Formula	Space group	Case	Theory	Remark	Result
Gd2CF2	P-3m1	-	Boltzmann equation in r2SCAN	-	off-diagonal fraction κOD/κL at 300 K (BTE, r2SCAN) 3.66 %; r2SCAN average phonon linewidth-to-frequency ratio at 300 K 2.7 %
ordered Hg0.4Zn0.6Se	Imm2	-	r2SCAN+rVV10	-	volume per atom 25 Å3/atom
GaZnNi3Ge	P-6m2	spin-orbit: if heavy	r2SCAN meta-GGA	-	ρ(300 K) for 8 nm × 8 nm wire (r2SCAN, SOC-corrected where applicable) 6.8 μΩ-cm
Al4GeTe	P4/nmm	gap: HSE06	an index that was given by hand	with an index that was given by hand	reticle-induced offset in best focus between two pitches 10.7 nm; thickness needed to block 193 nm light to OD 3 48 nm; contrast for dense lines and spaces on the mask 92.4 %; film refractive index at 193 nm 1.30; k (film, λ = 193 nm) 2.28
VCsO3	Pbcm	-	r2SCAN meta-GGA	-	mass density 3.97 g cm⁻³; energy above the lowest-energy combination of other phases -24 meV per atom; E_coh 5.33 eV/atom
V2NbBi2Cs3O12	Cc	(22-1) surface plane	r2SCAN meta-GGA	perhaps lowered by a distortion	γ_surf 0.4 J/m²
Sc3CaO2N2	R-3m	-	r2SCAN, from the optical spectrum	-	ωp,intra 3.62 eV
ScBa3SbTeS3	P-3	-	HSE06 hybrid DFT	-	theoretical Eg^dir 1.40 eV